Computed values

- KIrS2 (P-3m1): SevenNet-0 (machine-learned potential) G_VRH 25.51 GPa, polycrystalline Young's modulus (Hill) 66.79 GPa, stiffness matrix element C11 111.0 GPa, stiffness matrix element C12 54.11 GPa, stiffness matrix element C13 28.68 GPa, stiffness matrix element C33 89.36 GPa
- monoclinic Mg1 S3 Se1 Zn3 (Cm, monoclinic): DFT (PBEsol) G_VRH 26.35 GPa, polycrystalline Young's modulus (Hill) 70.08 GPa, Poisson's ratio (Hill) 0.330, polycrystalline longitudinal sound velocity 5.131 km s⁻¹, transverse sound velocity vt of the polycrystalline aggregate 2.585 km s⁻¹
- monoclinic Au1 Bi1 O6 Sr2 (C2/m, monoclinic): MACE-MPA-0 (machine-learned potential) G_VRH 29.43 GPa, polycrystalline Young's modulus (Hill) 78.77 GPa, Poisson's ratio (Hill) 0.339, polycrystalline longitudinal sound velocity 4.111 km s⁻¹, transverse sound velocity vt of the polycrystalline aggregate 2.031 km s⁻¹, Debye temperature derived from elastic moduli 270.7 K
- BaRa2Sc3Si3H3 (R3): DFT (r2SCAN) G_VRH 18.89 GPa, polycrystalline Young's modulus (Hill) 48.65 GPa, stiffness matrix element C11 81.11 GPa, stiffness matrix element C12 46.36 GPa, stiffness matrix element C13 24.80 GPa
- monoclinic C4 Ta1 V2 W1 (C2/m, monoclinic): DFT (r2SCAN) G_VRH 211.8 GPa, polycrystalline Young's modulus (Hill) 522.1 GPa, Poisson's ratio (Hill) 0.232, polycrystalline longitudinal sound velocity 7.499 km s⁻¹, transverse sound velocity vt of the polycrystalline aggregate 4.428 km s⁻¹, Debye temperature derived from elastic moduli 680.5 K
- monoclinic Al7 As6 Ga1 P2 (Pm, monoclinic): PET-OMAD-S (machine-learned potential) G_VRH 37.09 GPa, polycrystalline Young's modulus (Hill) 94.63 GPa, Poisson's ratio (Hill) 0.276, empirically predicted hardness HV 5.600 GPa, polycrystalline longitudinal sound velocity 5.772 km s⁻¹, transverse sound velocity vt of the polycrystalline aggregate 3.212 km s⁻¹
- Sn6GeSi3 (R3m): PET-OMAD-S (machine-learned potential) G_VRH 19.05 GPa, polycrystalline Young's modulus (Hill) 50.78 GPa, stiffness matrix element C11 79.28 GPa, stiffness matrix element C12 35.07 GPa, stiffness matrix element C13 33.08 GPa, stiffness matrix element C33 95.79 GPa
- rhombohedral Ir1 Lu3 O6 (R3̄, rhombohedral): MACE-MPA-0 (machine-learned potential) G_VRH 55.44 GPa, polycrystalline Young's modulus (Hill) 148.6 GPa, stiffness matrix element C11 242.5 GPa, stiffness matrix element C12 116.9 GPa, stiffness matrix element C13 120.4 GPa, stiffness matrix element C33 197.9 GPa
- hexagonal Hf1 Si1 V1 (P6̄2m, hexagonal): PET-OMat-S (machine-learned potential) G_VRH 81.00 GPa, polycrystalline Young's modulus (Hill) 208.2 GPa, stiffness matrix element C11 254.9 GPa, stiffness matrix element C12 109.0 GPa, stiffness matrix element C13 126.3 GPa, stiffness matrix element C33 219.1 GPa
- rhombohedral F6 Na3 Sb1 (R3, rhombohedral): SevenNet-l3i5 (machine-learned potential) G_VRH 13.98 GPa, polycrystalline Young's modulus (Hill) 36.52 GPa, stiffness matrix element C11 58.13 GPa, stiffness matrix element C12 29.50 GPa, stiffness matrix element C13 21.18 GPa, stiffness matrix element C33 35.74 GPa
- monoclinic Au2 Hg1 S1 Se3 Si1 (Cm, monoclinic): PET-MAD-S 1.6 (machine-learned potential) G_VRH 10.76 GPa, polycrystalline Young's modulus (Hill) 27.92 GPa, Poisson's ratio (Hill) 0.298, polycrystalline longitudinal sound velocity 2.243 km s⁻¹, transverse sound velocity vt of the polycrystalline aggregate 1.204 km s⁻¹, Debye temperature derived from elastic moduli 137.0 K
- Sc2CoAs (Amm2): MACE-MPA-0 (machine-learned potential) G_VRH 48.18 GPa, polycrystalline Young's modulus (Hill) 124.4 GPa, Poisson's ratio (Hill) 0.291, polycrystalline longitudinal sound velocity 5.545 km s⁻¹, transverse sound velocity vt of the polycrystalline aggregate 3.009 km s⁻¹, Debye temperature derived from elastic moduli 385.3 K